DFT results

Formula & Space group & Case & Functional & Remark & Result \\
\hline
GeSeSnTe & Amm2, orthorhombic & -2.25% (001) biaxial strain, out-of-plane dimension fixed & PBEsol & - & strain energy Es 14.37 meV atom⁻¹; mean in-plane normal stress in the tension-positive convention -4.027 GPa \\
elpasolite cesium sodium lanthanum chloride & - & - & PBEsol & - & average volume per atom 32.4 Å³ per atom \\
ClIn2Sb & - & two-dimensional crystal & RPBE & doubtful & ionization potential (IP) 4.72 eV \\
LiNaO6Ta2 & R3, rhombohedral & - & MACE-MPA-0 (machine-learned potential) & - & G_VRH 70.68 GPa; E_Hill 172.7 GPa; elastic stiffness coefficient c11 200.7 GPa; elastic stiffness coefficient c12 41.08 GPa; elastic stiffness coefficient c13 60.79 GPa; elastic stiffness coefficient c33 206.3 GPa \\
Nb2O8VW & C2/m, monoclinic & - & PBE+U & not the ground state & density of states within about 0.4 eV of the Fermi energy 0.456 states/eV per atom; spin polarization P close to the Fermi level -9.89 %; highest spin magnetic moment among all atomic sites 1.921 μ_B \\
N2NbTa & P-3m1, trigonal & - & MACE-MPA-0 (machine-learned potential) & - & average volume per atom 10.9 Å³ per atom \\
Hf3O8Ti & C222, orthorhombic & - & PW91 & - & electron effective mass 0.94 m_e \\
zirconium disulfide (ZrS2) & P2_1/c, monoclinic & +1.6% (010) biaxial strain, out-of-plane dimension fixed & GFN1-xTB (tight binding) & - & direction-averaged hole mass mh (harmonic mean) 0.803 m_e; strain energy Es 4.713 meV atom⁻¹; mean in-plane normal stress in the tension-positive convention 2.172 GPa \\